First-principles data

1. NH2-terminated α-cristobalite SiO2(101) at 4.9 NH2 nm⁻², etch step (*O)3Si(NH2) + HCl(g) → (*O)3SiCl + NH3(g) (HCl replacing NH2), 1.63 nm² cell: RPBE//r2SCAN+rVV10 (remark: r2SCAN+rVV10 missed its lab check on barriers; a higher saddle may lie on the way; a lower path may exist; the saddle covers only a later part of the step; the surface is metastable, as it has a lower form) transition-state energy minus the sum of the isolated reactant energies 0.97 eV